Calculated properties

amorphous InGaZnO4 quenched at 3 K/ps, Zn atom (bonded to 4 O; to 5 O without the defect; 3.26 Å from the defect) at interstitial H (charge -1; as H on metal; nearest metals Zn at 1.7 Å, Ga at 1.8 Å, Ga at 3.0 Å, Zn at 3.3 Å and Ga at 3.3 Å) | r²SCAN (remark: not checked against measurements; a learned potential made the glass; usually not the lowest form at this charge; includes a lasting rearrangement of the glass; without the cell's charged background, about 0.2 eV higher per unit of positive charge; with the core hole its sign may differ) | initial-state Zn 1s binding-energy shift (relative to its element's mean in the defect-free film) -0.17 eV | initial-state Zn 1s binding-energy shift (relative to the same atom without the defect) -0.17 eV